Computed values

formula & space group & case & functional & remark & result \\
\hline
3C-SiC & F$\bar{4}$3m & Fe atom occupying a Si lattice site, lowest formation energy configuration for each q & hybrid DFT (HSE06) & the spin is unsure; it may have changed its form; not checked against measurements & ε(+1/0) − E$_{VBM}$ for the lowest-energy orientation under [110] uniaxial stress at -1% strain 0.503 eV \\
unsupported 6-cation-layer (001) slab cleaved from ferroelectric o-ZrO$_{2}$ (Pca21) & - & c as the polar axis, biaxial strain of -1.5%, no adsorbates, positive and negative faces defined by the unrelaxed slab's polarization & r2SCAN+rVV10 & not checked against measurements; the film left that phase as it relaxed, and what it became depends on the search & surface excess energy per unit area, averaged over both sides and referenced to the equally strained crystal 1.747 J m-2; total energy minus that of the strain-free bulk P21/c structure 528.2 meV per cation; vacuum level (VL) offset of the +P face with respect to the −P face 0.00 eV \\